DFT results

When the initial uptake of methoxo(methyl)bis(methylcyclopentadienyl)hafnium after the inhibitor butanal (100 Pa; a layer with a one-molecule gap in each cell wherever it stays) on bare W(110) vs. amorphous Si3N4, NH2 and NH densities 4.3 and 4.3 nm⁻² (precursor at 10 Pa) is calculated with transition-state theory on r²SCAN+rVV10 (no better than guessing on published processes) (remark: this method missed its lab check on sticking probabilities; first steps on ideal surfaces, not a film's selectivity; one patch of a glass that a learned potential made; the slab has a lower form; this approach missed its lab check on selectivity; uptake on W(110) may be too high), the log10 of the uptake rate on W(110) over that on Si3N4 (150 °C) is 1.4, the log10 of the uptake rate on W(110) over that on Si3N4 (250 °C) is 1.3 and the log10 of the uptake rate on W(110) over that on Si3N4 (350 °C) is 1.3.